According to r2SCAN+rVV10//rev-vdW-DF2, the reaction IrF6(g) + Zn(C2H5)2(g) → Ir(s) + Zn(g) + 2 C2H2(g) + 6 HF(g) (remark: this method missed its lab check, putting depositions too far uphill) has a ΔE_elec of reaction of 1.37 eV, a Gibbs free energy of reaction at 200 °C and 1 bar partial pressure of each gas of -3.60 eV, a Gibbs free energy of reaction at 300 °C and 1 bar partial pressure of each gas of -4.55 eV and a Gibbs free energy of reaction at 400 °C and 1 bar partial pressure of each gas of -5.52 eV. According to RPBE//rev-vdW-DF2, the reaction Co(acac)2(g) + Si2H6(g) → CoSi2(s) + 6/5 CH2CCCCH2(g) + 4 CO(g) + 38/5 H2(g) (acac: acetylacetonate) (remark: this method missed its lab check, putting depositions too far uphill) has a ΔE_elec of reaction of 7.74 eV, a Gibbs free energy of reaction at 200 °C and 1 bar partial pressure of each gas of -0.81 eV, a Gibbs free energy of reaction at 300 °C and 1 bar partial pressure of each gas of -2.28 eV and a Gibbs free energy of reaction at 400 °C and 1 bar partial pressure of each gas of -3.76 eV. At the rev-vdW-DF2 level, the reaction Sc(MeCp)3(g) + SiH3Cl(g) → ScSi(s) + 3 cyclo[C(CH2)CHCHCHCH](g) + 5/2 H2(g) + HCl(g) (remark: this method missed its lab check, putting depositions too far uphill) shows a ΔE_elec of reaction of 6.14 eV, a Gibbs free energy of reaction at 200 °C and 1 bar partial pressure of each gas of 2.67 eV, a Gibbs free energy of reaction at 300 °C and 1 bar partial pressure of each gas of 2.06 eV and a Gibbs free energy of reaction at 400 °C and 1 bar partial pressure of each gas of 1.45 eV. At the rev-vdW-DF2 level, the reaction Ti(C6H6)2(g) + 2 SiHCl3(g) + 20 H2(g) → TiSi2(s) + 12 CH4(g) + 6 HCl(g) (remark: this method missed its lab check, putting depositions too far uphill) shows a ΔE_elec of reaction of -9.85 eV, a Gibbs free energy of reaction at 200 °C and 1 bar partial pressure of each gas of -5.12 eV, a Gibbs free energy of reaction at 300 °C and 1 bar partial pressure of each gas of -4.70 eV and a Gibbs free energy of reaction at 400 °C and 1 bar partial pressure of each gas of -4.23 eV.